Computed values

## Rh5La2P2 (P4/mmm)
r²SCAN results
E_form: -1.0 eV per atom

## Co2Ni6Ir (C2/m)
r²SCAN results
Fermi-level density of states g(E_F) in the presence of SOC: 0.89 per eV per atom
cohesive energy with SOC: 4.78 eV per atom

## V4LaSr3O12 (I4/m)
r2SCAN+U results
volume: 12 Å³/atom

## PdIrBaGe2 (I-4m2)
r²SCAN results
barium 5p occupation number per atom: 6.0
occupied Ba 5p band center relative to the Fermi level: -14.18 eV
iridium 5d occupation number per atom: 8.1
occupied Ir 5d band center relative to the Fermi level: -3.22 eV
palladium 4d occupation number per atom: 9.2
occupied Pd 4d band center relative to the Fermi level: -4.10 eV

## TcKBr5 (P-1)
r2SCAN+rVV10 results
effective mass of electrons: 0.98 mₑ

## NpTlRbBr6 (P-31c)
r2SCAN+U results
NN Np–Br separation: 2.78 Å
NN Tl–Br separation: 3.35 Å
NN Rb–Br separation: 3.44 Å

## Li7N2At (R3m)
r²SCAN results
distance to the convex hull: 0.0 meV atom⁻¹
mass density: 3.39 g/cm^3
formation energy with SOC: -0.590 eV per atom

## C7H14Br2O3 (Pmn21)
r2SCAN+rVV10 results
G: 4.6 GPa
modulus of elasticity: 11.9 GPa
Poisson ratio: 0.30
mass density: 1.92 g/cm^3
hydrostatic bulk modulus: 9.9 GPa
universal anisotropy index (5G_V/G_R + K_V/K_R − 6): 1.5